formula	case	functional	remark	initial-state contribution to the Ga 1s binding energy shift from the average over Ga atoms in the defect-free film [eV]	initial-state ΔBE(Ga 1s) vs. the same atom without the defect [eV]
amorphous Ga-Zn mixed oxide with a molar Ga-to-Zn ratio of 2:1	Ga atom (bonded to 5 O; 3.50 Å from the defect) at an O vacancy holding one H (charge -1; as H on metal; the missing O was bonded to 2 Ga and 2 Zn; nearest metals Ga at 1.6 Å, Ga at 2.1 Å, Zn at 2.4 Å, Zn at 3.3 Å and Zn at 3.4 Å)	DFT-r2SCAN	not checked against measurements; a learned potential made the glass; metals trap two of the electrons; includes a lasting rearrangement of the glass; without the cell's charged background, about 0.2 eV higher per unit of positive charge; with the core hole its sign may differ	-0.34	0.00